PBEsol predicts that ordered ZnS0.25Se0.5Te0.25 (P3m1) has an electron band mass of 0.11 mₑ.